1. GaAl6As6Sb in R3m, neutral H interstitial, 42-atom supercell, elemental reference states: r2SCAN meta-GGA (remark: doubtful) formation enthalpy 2.07 eV
2. yttrium rhodium silicide (Y2RhSi3) in P63/mmc, Hf-for-Y substitution (next to 12 Si), 1 out of 8: DFT (PBEsol) N(E) within ~0.4 eV of EF 0.300 states/eV per atom
3. BaAuSn, (11-20) film, about 12 Å thick: DFT (PBEsol) N(E) within ~0.2 eV of EF 0.613 states/eV per atom
4. hafnium zirconium vanadium nitride (Hf2ZrVN4) in R3m, Sc-for-Hf substitution (site 2 of 2), 1 out of 8: DFT (PBEsol) (remark: doubtful: the cells may differ in a second way, such as a distortion that only some of them made, so their differences needn't come from the stated change) a 3.137 Å, unit-cell parameter c 30.30 Å, doped-site bond distance d_avg, averaged over the 6 nearest neighbours 2.220 Å, per-atom volume change ΔV/V0 -0.192 %
5. titanium oxide (Ti4O5) in I4/m, Pb-for-Ti substitution, 1 out of 16: rMS-RPBEl N(E) within ~0.4 eV of EF 0.440 states/eV per atom
6. yttrium cadmium germanide (Y2CdGe2) in P4/mbm: BEEF-vdW N(E) within ~0.4 eV of EF 0.324 states/eV per atom
7. strontium oxide (SrO3) in Aea2: DFT (PBEsol) reciprocal of the direction-averaged inverse hole effective mass 2.023 m₀, Hill shear modulus 18.15 GPa, VRH Young's modulus 49.76 GPa, highest phonon frequency at q = 0 for the cell used in the calculation 910.4 cm^-1, Poisson's ratio νH in the Hill approximation 0.371, aggregate compressional wave velocity VP 4.705 km/s
8. Pt3Se4Te2 in R3, Br-for-Te substitution (site 2 of 2), 1 out of 8: PET-MAD-S 1.6 (machine-learned potential) (remark: doubtful: it includes the strain energy of another functional's geometry) ΔE_sub 0.43 eV